Computed values

1. Ag2ZnIn2S5 (space group Cm): r²SCAN average LO phonon energy 35 meV
2. SrAg2GeS4 (space group I222): r²SCAN average LO phonon energy 23 meV
3. BaSr2O3 (space group Immm): r²SCAN average LO phonon energy 52 meV
4. Cu2CdO4 (space group I41/a): r²SCAN average LO phonon energy 36 meV
5. ordered Hf0.75Zr0.25O2 (space group P1): r²SCAN average LO phonon energy 77 meV
6. Mg2Pt3O8 (space group C2/m): r²SCAN average LO phonon energy 66 meV
7. SnSe2 (space group Fd-3m): r²SCAN+rVV10 and r²SCAN average LO phonon energy 24 meV
8. K2LiAlH6 (space group R-3m): r²SCAN average LO phonon energy 104 meV
9. CsAlH4 (space group Pnma): r²SCAN average LO phonon energy 37 meV
10. Ba2MgSbAs (space group Cmc21): r²SCAN+rVV10 and r²SCAN average LO phonon energy 20 meV
11. half-Heusler HfPdSn: r²SCAN average LO phonon energy 24 meV
12. ScIn(BO3)2 (space group R-3): r²SCAN average LO phonon energy 74 meV
13. O3-NaScO2: r²SCAN average LO phonon energy 77 meV
14. K2CuAs (space group Cmcm): r²SCAN+rVV10 and r²SCAN average LO phonon energy 18 meV
15. zinc-blende AlP: r²SCAN average LO phonon energy 62 meV
16. K2SiAs2 (space group Ibam): r²SCAN+rVV10 and r²SCAN average LO phonon energy 23 meV